First-principles data

GaAs in F-43m, cubic, periodically ordered alloy containing 1 Si_As per 8 As lattice sites, neutral Ga8As7Si supercell, space group F-43m, uniaxial tension along [111], all other stress components relaxed by DFT (r2SCAN) -> length of the most stretched Ga–As bond at 12.5% tensile strain 2.706 Å, length of the most stretched Ga–As bond at 15% tensile strain 2.791 Å, length of the most stretched Ga–As bond at 16.6% tensile strain 2.856 Å, length of the most stretched Ga–As bond at 17.5% tensile strain 2.900 Å, length of the most stretched Ga–As bond at 18.8% tensile strain 2.968 Å, length of the most stretched Ga–As bond at 20% tensile strain 3.042 Å